1. BaO₆OsRb₂ (space group C2/m): DFT (r2SCAN) net spin moment 0.0 Bohr magnetons per atom
2. CdNZr₂ (space group P6₃/mmc): DFT (r2SCAN) net spin moment 0.0 Bohr magnetons per atom
3. Be₂MgTe₃ (space group Imm2): r²SCAN+rVV10 net spin moment 0.0 Bohr magnetons per atom
4. AlCaNi₂ (space group Pmma): DFT (r2SCAN) net spin moment 0.0 Bohr magnetons per atom
5. rock-salt SrTe (space group Fm3̄m): r²SCAN+rVV10 net spin moment 0.0 Bohr magnetons per atom
6. LaSe₂Tl (space group R3̄m): r²SCAN+rVV10 net spin moment 0.0 Bohr magnetons per atom
7. CuHg₂InSe₄ (space group Cm): r²SCAN+rVV10 net spin moment 0.0 Bohr magnetons per atom
8. Ru₂TaY (space group P4/mmm): DFT (r2SCAN) net spin moment 0.0 Bohr magnetons per atom
9. Cs3Ag7 (space group Cmmm): DFT (r2SCAN) net spin moment 0.0 Bohr magnetons per atom
10. Bi4TeSe2 (space group R-3m): r²SCAN+D4 net spin moment 0.0 Bohr magnetons per atom
11. GeTi (space group Pnma): DFT (r2SCAN) net spin moment 0.0 Bohr magnetons per atom
12. KPd6Se2 (space group R-3m): DFT (r2SCAN) net spin moment 0.0 Bohr magnetons per atom
13. PdPt4 (space group Immm): DFT (PBEsol) net spin moment 0.0 Bohr magnetons per atom
14. As₂O₇Tl₄ (space group P3̄m1): r²SCAN+rVV10 net spin moment 0.0 Bohr magnetons per atom
15. Co₇Fe₉ (space group Pm3̄m): DFT (r2SCAN) net spin moment 2.4 Bohr magnetons per atom
16. Mg₄O₉Sb₂ (space group P3̄c1): hybrid DFT (HSE06) net spin moment 0.0 Bohr magnetons per atom